Within HSE06, B2 Bi1 F3 O3 (space group R3) is found to have a formation energy from the elements of -2.40 eV/atom.
Within r2SCAN+D4, antimony(III) phosphate (space group P21/m) is found to have a formation energy from the elements of -2.06 eV/atom.
Dy2 In1 Pd2 (space group P4/mbm) was studied in PBE, where its formation energy from the elements equals -0.87 eV/atom.
Within r2SCAN, Be1 Ni1 Pd3 (space group P4mm) is found to have a formation energy from the elements of -0.27 eV/atom.
Experimentally, LiBF4 (P3121) has a formation enthalpy of -1876 kJ/mol (298 K). lithium fluoroborate (space group I-42m) was studied in r2SCAN+rVV10, where its formation energy from the elements equals -3.17 eV/atom.
Within PBE, LuB3O6 (space group P63/mmc) is found to have a formation energy from the elements of -2.68 eV/atom.
Within r2SCAN+U, Cs3 Ni1 O6 (space group C2/c) is found to have a formation energy from the elements of -1.09 eV/atom.
Cu1 Nb2 S4 (space group P3m1) was studied in r2SCAN+rVV10, where its formation energy from the elements equals -1.11 eV/atom.
double perovskite Cs2BiCuCl6 was studied in HSEsol, where its formation energy from the elements equals -1.46 eV/atom.
Ac1 Te2 (space group P4/nmm) was studied in PBE, where its formation energy from the elements equals -1.42 eV/atom.
Bi3 K3 O8 (space group Pm) was studied in r2SCAN+D3, where its formation energy from the elements equals -1.37 eV/atom.
tetragonal CsAuI3 perovskite (space group I4/mmm) was studied in r2SCAN+rVV10, where its formation energy from the elements equals -0.82 eV/atom.
Within HSE06+D3, vanadium phosphorus trisulfide (space group C2/m) is found to have a formation energy from the elements of -0.89 eV/atom.
Within r2SCAN+rVV10, Cl3 Li1 Sr1 (space group P63/m) is found to have a formation energy from the elements of -2.54 eV/atom.
Within r2SCAN, ScCo4Pd (space group P-6m2) is found to have a formation energy from the elements of -0.10 eV/atom.
Ba2Ag3O4Br2 (space group I4/mmm) was studied in r2SCAN, where its formation energy from the elements equals -1.33 eV/atom.
Within r2SCAN+rVV10, Ba1 Ga1 Rh2 (space group Pmmn) is found to have a formation energy from the elements of -0.45 eV/atom.
cesium hexachlorostannate(IV) (space group P-3m1) was studied in PBE, where its formation energy from the elements equals -1.54 eV/atom.
Be1 Si1 Ti1 (space group P-6m2) was studied in PBE, where its formation energy from the elements equals -0.54 eV/atom.
As1 Eu3 N1 (space group Pm-3m) was studied in r2SCAN, where its formation energy from the elements equals -1.18 eV/atom.
Co7 Si4 Ti4 (space group P-43m) was studied in r2SCAN, where its formation energy from the elements equals -0.67 eV/atom.
Within r2SCAN, EuRhSiH (space group P4/nmm) is found to have a formation energy from the elements of -0.90 eV/atom.
CoAlO3 (space group R3c) (no spin) was studied in r2SCAN+U, where its formation energy from the elements equals -2.29 eV/atom.
Within PBE, Hg1 La1 Mg1 Pd1 (space group Cmc21) is found to have a formation energy from the elements of -0.62 eV/atom.
Cu1 K1 Pt4 (space group P-6m2) was studied in r2SCAN, where its formation energy from the elements equals -0.15 eV/atom.
Within r2SCAN, Cu1 Mn1 Ni3 Pt1 (space group C2) is found to have a formation energy from the elements of -0.16 eV/atom.
Within r2SCAN, Li7 N1 O2 (space group P63/mmc) is found to have a formation energy from the elements of -1.34 eV/atom.
Within r2SCAN+U+rVV10, I6 K2 Mn1 (space group P21/c) is found to have a formation energy from the elements of -0.95 eV/atom.
Ac2 In1 Pt2 (space group C2/c) was studied in r2SCAN, where its formation energy from the elements equals -1.04 eV/atom.
Cu1 Na2 P1 S4 (space group I-42m) was studied in r2SCAN+rVV10, where its formation energy from the elements equals -0.75 eV/atom.
Within PBE, Sm5 Tl3 (space group I4/mcm) is found to have a formation energy from the elements of -0.32 eV/atom.
MgMn2SbO6 (space group P1) was studied in r2SCAN, where its formation energy from the elements equals -2.05 eV/atom.